DFT results

Within PET-OMat-S (machine-learned potential), WCo (P4/mmm) is found to have a V/N of 13.2 Å^3/atom.